crystal & symmetry & case & observed & theory & remark & result \\
\hline
GeAs2S2Te2 & R-3m & - & - & rev-vdW-DF2 & - & density 5.573 g/cm³; mean distance to the nearest neighbour 2.754 Å; lattice constant a 3.939 Å; lattice constant c 36.04 Å; mean distance from the As site to its 3 nearest neighbours 2.796 Å \\
tetragonal NiRuGdSi2 & I-4m2 & +2.25% uniaxial strain along [001] & - & SevenNet-l3i5 (machine-learned potential) & - & volume 16.2 Å³/atom \\
trigonal Ga2PAs & P3m1 & P3m1 order with 33% unlike pairs & - & LDA & - & energy of formation -0.36 eV/atom \\
tetragonal Ti2HfBa3O9 & P4/mmm & - & - & r2SCAN & - & computed smallest direct gap 2.355 eV \\
tetragonal Co2OF2 & I4/mmm & - & - & PBE+U & - & lattice constant a 8.213 Å; lattice constant c 5.662 Å \\
Sn2NbTiO6 & I4mm & +3% biaxial strain in the (001) plane, other dimensions held & - & PET-MAD-S 1.6 (machine-learned potential) & - & energy relative to the unstrained cell 18.93 meV/atom; mean in-plane stress, positive in tension 7.100 GPa \\
monoclinic Fe3Ru3La2Si4 & P2/m & - & - & MACE-MPA-0 (machine-learned potential) & - & shear modulus (Hill average) 57.90 GPa; Young's modulus (Hill average) 151.4 GPa \\
In2GaP3 & P3m1 & +1.2% shear strain between [1-100] and [11-20] & - & PBEsol & - & computed band gap 0.50 eV \\
cubic InSrLi3Te4 & P-43m & - & - & SevenNet-0+D3(BJ) (machine-learned potential) & - & longitudinal speed of sound in a polycrystal 2.990 km/s; transverse speed of sound in a polycrystal 1.428 km/s; elastic Debye temperature 149.4 K \\
Al4PAs2Sb & Cm & - & - & PBEsol & without LO-TO splitting & top optical phonon 410 cm-1 \\
orthorhombic Ti2N2O & Cmc21 & - & - & SevenNet-0 (machine-learned potential) & - & lowest optical phonon at the zone centre (negative if imaginary) 121.6 cm⁻¹ \\
GaSc6InN8 & C2/m & - & - & WC & - & hole mass (harmonic mean over directions) 0.328 m_e \\
monoclinic VHfSiGe & Cm & - & - & PET-OMAD-S (machine-learned potential) & - & energy of formation -0.34 eV/atom \\
cubic GaK3F6 & Fm-3m & - & - & PBEsol & - & energy of formation -2.78 eV/atom \\
orthorhombic VZr3N & Cmcm & - & - & PBEsol & - & density of states within about 0.2 eV of the Fermi level 0.893 states/eV per atom; spin polarisation near the Fermi level 6.03 %; largest spin moment on one atom 1.657 μB \\
orthorhombic Cu3PAs & Pmm2 & - & - & PBE & - & density of states within about 0.2 eV of the Fermi level 0.526 states/eV per atom; shear modulus (Hill average) 13.58 GPa; Young's modulus (Hill average) 38.65 GPa \\
rhombohedral MoReAg2O6 & R-3 & - & - & MACE-MPA-0 (machine-learned potential) & - & shear modulus (Hill average) 59.48 GPa; Young's modulus (Hill average) 157.6 GPa; elastic constant C11 239.1 GPa; elastic constant C12 108.7 GPa; elastic constant C13 113.5 GPa; elastic constant C33 205.4 GPa \\
Zr3SeS5 & - & sheet & - & MS2 & - & computed band gap 1.28 eV \\
tetragonal WO3 & P4/nmm & +1.5% biaxial strain in the (001) plane, other dimensions held & unstrained WO3 (phase not stated): band gap = 2.8 eV (indirect, approximate) & HSE06@PBE & - & computed band gap 2.15 eV \\
monoclinic SnCr3O8 & C2/m & - & - & PBEsol & - & density of states within about 0.4 eV of the Fermi level 0.312 states/eV per atom; spin polarisation near the Fermi level 98.75 %; largest spin moment on one atom 2.040 μB \\
γ′-Fe4C & Pm-3m & +2.4% uniaxial strain along [110], other dimensions held & - & AM05 & - & net moment 1.62 μB/atom \\
orthorhombic NbTi2N3 & Immm & - & - & PBE & - & volume 10.0 Å³/atom \\
hexagonal GaAs & P63/mmc & - & - & LDA & doubtful: it includes the strain energy of another functional's geometry & energy relative to the zinc blende structure 304.0 meV/atom \\
trigonal Ge2Y2Te5 & P-3m1 & +0.75% biaxial strain in the (0001) plane & - & HSE06@PBE & - & computed band gap 1.34 eV \\
ZrTiC2 & R-3m & - & - & PBEsol & - & density of states within about 0.2 eV of the Fermi level 0.155 states/eV per atom; mean Fermi velocity 5.370 10⁵ m/s \\
trigonal Ta3Sn3C4Ge2 & P3m1 & - & - & rev-vdW-DF2 & - & density 8.310 g/cm³; mean distance to the nearest neighbour 2.211 Å; lattice constant a 3.392 Å; lattice constant c 21.91 Å; mean distance from the Ta site to its first shell of neighbours 2.067 Å \\
wurtzite GaP & - & - & - & PBE & - & lowest optical phonon at the zone centre (negative if imaginary) 74.63 cm⁻¹ \\
trigonal TaZrN2 & P-3m1 & - & - & PET-OMat-S (machine-learned potential) & - & bulk modulus 260 GPa \\
orthorhombic Ti3PbBa2O9 & Cmm2 & - & - & MACE-MPA-0 (machine-learned potential) & - & shear modulus (Hill average) 38.90 GPa; Young's modulus (Hill average) 98.61 GPa; Poisson's ratio (Hill average) 0.267; longitudinal speed of sound in a polycrystal 4.419 km/s; transverse speed of sound in a polycrystal 2.490 km/s; elastic Debye temperature 345.7 K \\
orthorhombic GeSi2O6 & C222 & -1% biaxial strain in the (001) plane & - & PET-OMat-S (machine-learned potential) & - & energy relative to the unstrained cell 1.072 meV/atom; mean in-plane stress, positive in tension -1.137 GPa \\
MoNbSe4 & P-6m2 & - & - & LAK & - & density of states within about 0.2 eV of the Fermi level 0.435 states/eV per atom \\
monoclinic ZrSi2O6 & C2 & - & - & rev-vdW-DF2 & - & mean electron mass 0.57 m_e \\